PET-OMat-S (machine-learned potential) run on Al2Fe6O [#225] finished: frequency of the lowest Γ-point optical mode (negative values denote imaginary frequencies) = 49.86 cm-1
BEEF-vdW run on Bi3Ga4N [#221] finished: frequency of the lowest Γ-point optical mode (negative values denote imaginary frequencies) = -255.6 cm-1
MACE-MPA-0 (machine-learned potential) run on W2ZrTa3C3 [#156] finished: frequency of the lowest Γ-point optical mode (negative values denote imaginary frequencies) = 38.10 cm-1
MACE-MPA-0 (machine-learned potential) run on ZnNi6Ge [#187] finished: frequency of the lowest Γ-point optical mode (negative values denote imaginary frequencies) = 82.92 cm-1
SevenNet-0 (machine-learned potential) run on PdCo3Ge4 [#12] finished: frequency of the lowest Γ-point optical mode (negative values denote imaginary frequencies) = 66.09 cm-1
HSE06+D3(BJ) run on C7H5IO2 [P21] finished: frequency of the lowest Γ-point optical mode (negative values denote imaginary frequencies) = 26.34 cm-1
HSE06 run on InZr4Sc [#65] finished: frequency of the lowest Γ-point optical mode (negative values denote imaginary frequencies) = 95.45 cm-1
PET-OMat-S (machine-learned potential) run on Rh6Hf2C [#225] finished: frequency of the lowest Γ-point optical mode (negative values denote imaginary frequencies) = 91.21 cm-1
HSE06 run on GaNi2Ti [#123], on the lattice of TiNi2Al finished: frequency of the lowest Γ-point optical mode (negative values denote imaginary frequencies) = 137.4 cm-1
PBEsol run on Ni4Ti3 [#139] finished: frequency of the lowest Γ-point optical mode (negative values denote imaginary frequencies) = 109.1 cm-1
GFN1-xTB (tight binding) run on ordered Si0.5Ge0.5 [#164] finished: frequency of the lowest Γ-point optical mode (negative values denote imaginary frequencies) = 51.16 cm-1
PET-OMat-S (machine-learned potential) run on Sb2MoO6 [Aea2] finished: frequency of the lowest Γ-point optical mode (negative values denote imaginary frequencies) = 42.86 cm-1
r²SCAN run on vacancy-ordered double perovskite Cs2HfBr6 [Fm-3m] finished: frequency of the lowest Γ-point optical mode (negative values denote imaginary frequencies) = 31.42 cm-1, average electronic part of the relative permittivity = 3.139, n_∞ (orientational average) = 1.772, double refraction (n_e − n_o) = 0.000
PET-OMat-S (machine-learned potential) run on Ga3InSbAs3 [#1] finished: frequency of the lowest Γ-point optical mode (negative values denote imaginary frequencies) = 42.98 cm-1
PET-OMat-S (machine-learned potential) run on AlNb4GeC2 [#187] finished: frequency of the lowest Γ-point optical mode (negative values denote imaginary frequencies) = 86.77 cm-1
HSE06 run on ZnNi2Sc [#123] finished: frequency of the lowest Γ-point optical mode (negative values denote imaginary frequencies) = 148.2 cm-1
HSE06 run on Ti3Si2O [#12] finished: frequency of the lowest Γ-point optical mode (negative values denote imaginary frequencies) = -127.2 cm-1
PBEsol run on InPdLa [#187] finished: frequency of the lowest Γ-point optical mode (negative values denote imaginary frequencies) = 78.21 cm-1
MACE-MPA-0 (machine-learned potential) run on TiCa4Ba2O8 [#139] finished: frequency of the lowest Γ-point optical mode (negative values denote imaginary frequencies) = -169.3 cm-1
PBEsol run on CuGaTi2O6 [R3] finished: frequency of the lowest Γ-point optical mode (negative values denote imaginary frequencies) = 76.74 cm-1
SevenNet-l3i5 (machine-learned potential) run on ordered Ga0.4In0.6N [#12] finished: frequency of the lowest Γ-point optical mode (negative values denote imaginary frequencies) = -182.8 cm-1
MACE-MPA-0 (machine-learned potential) run on Zr3SnN [Cmcm] finished: frequency of the lowest Γ-point optical mode (negative values denote imaginary frequencies) = 86.34 cm-1
PET-OMAD-S (machine-learned potential) run on Al3V4 [#139] finished: frequency of the lowest Γ-point optical mode (negative values denote imaginary frequencies) = 134.1 cm-1
PET-OMat-S (machine-learned potential) run on Al4FeLa [#51] finished: frequency of the lowest Γ-point optical mode (negative values denote imaginary frequencies) = 93.47 cm-1